* rock salt SnTe, (0001) biaxial strain, ε$_∥$ = +2.25%, ε$_⊥$ = 0: GGA-PBEsol mean distance to the closest neighbouring atom 3.177 Å, shortest bond length from Te to its first coordination sphere 3.177 Å, longest Te bond length in the first coordination shell 3.206 Å
* CoPd$_2$NiGe$_4$ (Pm), (001) biaxial strain, ε$_∥$ = -1.5%, ε$_⊥$ = 0: GGA-PBE mean distance to the closest neighbouring atom 2.391 Å, shortest bond length from Pd to its first coordination sphere 2.453 Å, longest Pd bond length in the first coordination shell 2.909 Å
* ordered TiS$_{0.5}$Se$_{1.5}$, two-dimensional (2D) nanosheet: GGA-PBE mean distance to the closest neighbouring atom 2.488 Å, thickness d from the bottommost to the topmost atom 3.206 Å, a-axis lattice constant 3.504 Å, length of lattice vector b 12.11 Å, Ti-site bond length averaged over the 6 nearest neighbours 2.531 Å
* ordered GaSb$_{0.5}$P$_{0.5}$As (I-4m2), at the lattice parameters of Ga$_2$AlPAs$_2$: GGA-PBEsol mean distance to the closest neighbouring atom 2.370 Å, Sb-site bond length averaged over the 4 nearest neighbours 2.652 Å
* ordered W$_{0.5}$Mo$_{0.5}$S$_2$, two-dimensional (2D) nanosheet, -1.5% equibiaxial in-plane strain: GGA-PBE mean distance to the closest neighbouring atom 2.405 Å, thickness d from the bottommost to the topmost atom 3.167 Å, shortest bond length from W to its first coordination sphere 2.403 Å, longest W bond length in the first coordination shell 2.408 Å
* ordered Al$_{0.75}$In$_{0.25}$As (P-43m), ε = +1% along [110], all other strain components zero: GGA-PBE mean distance to the closest neighbouring atom 2.517 Å, shortest bond length from Al to its first coordination sphere 2.499 Å, longest Al bond length in the first coordination shell 2.507 Å
* YSc$_3$In$_3$N$_7$ (I4mm), +3.6% shear deformation between [110] and [001]: GGA-PBE mean distance to the closest neighbouring atom 2.273 Å, shortest bond length from In to its first coordination sphere 2.313 Å, longest In bond length in the first coordination shell 2.367 Å
* WMoN2 (Imm2), +1.6% biaxial strain in the (010) plane, other dimensions held: r²SCAN mean distance to the closest neighbouring atom 2.176 Å, shortest bond length from Mo to its first coordination sphere 2.178 Å, longest Mo bond length in the first coordination shell 2.243 Å
* Hf3ZrO8 (Pmm2), on the lattice of Hf3TiO8: GGA-PBE mean distance to the closest neighbouring atom 2.053 Å, Zr-site bond length averaged over the 4 nearest neighbours 2.064 Å
* Ba$_2$TiSnO$_6$ (Fm-3m), (001) biaxial strain, ε$_∥$ = +1.6%, ε$_⊥$ = 0: GGA-PBEsol mean distance to the closest neighbouring atom 2.177 Å, shortest bond length from Ti to its first coordination sphere 1.969 Å, longest Ti bond length in the first coordination shell 2.003 Å
* ordered W$_{0.5}$Mo$_{0.5}$Se$_{0.5}$Te$_{1.5}$ (Pm), (001) biaxial strain, ε$_∥$ = +2%, ε$_⊥$ = 0: PBE+D3(BJ) mean distance to the closest neighbouring atom 2.701 Å, shortest bond length from Mo to its first coordination sphere 2.637 Å, longest Mo bond length in the first coordination shell 3.019 Å
* ordered GaTe$_{0.25}$Se$_{0.625}$S$_{0.125}$, two-dimensional (2D) nanosheet: GGA-PBEsol mean distance to the closest neighbouring atom 2.459 Å, thickness d from the bottommost to the topmost atom 5.103 Å, a-axis lattice constant 3.817 Å, length of lattice vector b 13.17 Å, Ga-site bond length averaged over the 4 nearest neighbours 2.488 Å
* Re (P6$_3$/mmc), ε = +3% along [0001], all other strain components zero: GGA-PBE mean distance to the closest neighbouring atom 2.775 Å, shortest bond length from Re to its first coordination sphere 2.775 Å, longest Re bond length in the first coordination shell 2.807 Å
* ordered In$_{0.5}$Ga$_{0.5}$As$_{0.5}$Sb$_{0.5}$ (R3m), at the lattice parameters of InAlAsSb: GGA-PBE mean distance to the closest neighbouring atom 2.639 Å, Ga-site bond length averaged over the 4 nearest neighbours 2.629 Å
* ordered HgSe$_{0.125}$S$_{0.5}$Te$_{0.375}$ (Cmm2), at the lattice parameters of In$_8$SeS$_4$Te$_3$: GGA-PBEsol mean distance to the closest neighbouring atom 2.731 Å, average first-shell bond length around the Hg site 3.407 Å
* GaAl3O6 (R3), +1.8% shear strain between [11-20] and [0001]: GGA-PBEsol mean distance to the closest neighbouring atom 1.870 Å, shortest bond length from Ga to its first coordination sphere 1.903 Å, longest Ga bond length in the first coordination shell 2.110 Å
* MoTiS$_2$Te$_2$, two-dimensional (2D) nanosheet: GGA-PBEsol mean distance to the closest neighbouring atom 2.486 Å, thickness d from the bottommost to the topmost atom 3.402 Å, a-axis lattice constant 3.311 Å, length of lattice vector b 5.971 Å, Ti-site bond length averaged over the 3 nearest neighbours 2.372 Å
* TiAlCu$_2$ (P4mm), at the lattice parameters of TiCoCu$_2$: GGA-PBEsol mean distance to the closest neighbouring atom 2.461 Å, Al-site bond length averaged over the 10 nearest neighbours 2.562 Å
* TiReS$_3$Se, two-dimensional (2D) nanosheet: GGA-PBE mean distance to the closest neighbouring atom 2.410 Å, thickness d from the bottommost to the topmost atom 3.225 Å, a-axis lattice constant 3.232 Å, length of lattice vector b 5.691 Å, Ti-site bond length averaged over the 6 nearest neighbours 2.469 Å
* Ca2RuNbO6 (P4/mmm), on the lattice of Sr2RuNbO6: GGA-PBE mean distance to the closest neighbouring atom 2.126 Å, Ca-site bond length averaged over the 12 nearest neighbours 2.851 Å
* A15 Cr$_3$Si, (111) biaxial strain, ε$_∥$ = -3.6%, ε$_⊥$ = 0: GGA-PBE mean distance to the closest neighbouring atom 2.264 Å, shortest bond length from Cr to its first coordination sphere 2.204 Å, longest Cr bond length in the first coordination shell 2.757 Å
* Fe$_3$Co$_2$Pd$_2$ (R3m), ε = -3.6% along [0001], all other strain components zero: DFT-LDA mean distance to the closest neighbouring atom 2.403 Å, shortest bond length from Fe to its first coordination sphere 2.307 Å, longest Fe bond length in the first coordination shell 2.576 Å
* CsCl-type FeAl, (001) biaxial strain, ε$_∥$ = +2%, ε$_⊥$ = 0: GGA-PBE mean distance to the closest neighbouring atom 2.530 Å, shortest bond length from Fe to its first coordination sphere 2.530 Å, longest Fe bond length in the first coordination shell 2.530 Å
* InCr$_3$O$_4$Cl$_4$, two-dimensional (2D) nanosheet, +0.75% equibiaxial in-plane strain: GGA-PBEsol mean distance to the closest neighbouring atom 2.114 Å, thickness d from the bottommost to the topmost atom 5.157 Å, shortest bond length from Cr to its first coordination sphere 1.957 Å, longest Cr bond length in the first coordination shell 2.050 Å
* ordered PtGe$_{0.5}$Si$_{0.5}$ (Pmc2$_1$), +1.12% shear deformation between [001] and [100]: GGA-PBEsol mean distance to the closest neighbouring atom 2.434 Å, shortest bond length from Ge to its first coordination sphere 2.492 Å, longest Ge bond length in the first coordination shell 2.956 Å
* SnGe$_2$Se$_3$ (Cm), +4.5% shear deformation between [001] and [010]: GGA-PBEsol mean distance to the closest neighbouring atom 2.671 Å, shortest bond length from Ge to its first coordination sphere 2.623 Å, longest Ge bond length in the first coordination shell 3.159 Å
* VNbO$_4$ (Cmmm), ε = +2.4% along [100], all other strain components zero: GGA-PBEsol mean distance to the closest neighbouring atom 1.985 Å, shortest bond length from Nb to its first coordination sphere 2.003 Å, longest Nb bond length in the first coordination shell 2.032 Å
* Sn$_5$Ga$_3$ (C2/m), at the lattice parameters of In$_5$Ga$_3$: GGA-PBEsol mean distance to the closest neighbouring atom 3.122 Å, Sn-site bond length averaged over the 12 nearest neighbours 3.190 Å
* K2TeCl6 (Fm-3m), on the lattice of Tl2TeCl6: DFT-LDA mean distance to the closest neighbouring atom 2.710 Å, K-site bond length averaged over the 12 nearest neighbours 3.433 Å
* ordered Ba$_{0.5}$Ca$_{0.5}$ZrO$_3$ (Imm2), +4.5% shear deformation between [001] and [010]: GGA-PBEsol mean distance to the closest neighbouring atom 2.166 Å, shortest bond length from Zr to its first coordination sphere 2.063 Å, longest Zr bond length in the first coordination shell 2.146 Å
* Ga$_3$AsSb$_2$ (P3m1), ε = +3.6% along [1-100], all other strain components zero: GGA-PBEsol mean distance to the closest neighbouring atom 2.569 Å, shortest bond length from Sb to its first coordination sphere 2.637 Å, longest Sb bond length in the first coordination shell 2.670 Å
* PbHgSe$_2$, two-dimensional (2D) nanosheet, +0.75% equibiaxial in-plane strain: r²SCAN mean distance to the closest neighbouring atom 2.717 Å, thickness d from the bottommost to the topmost atom 5.117 Å, shortest bond length from Hg to its first coordination sphere 2.584 Å, longest Hg bond length in the first coordination shell 2.584 Å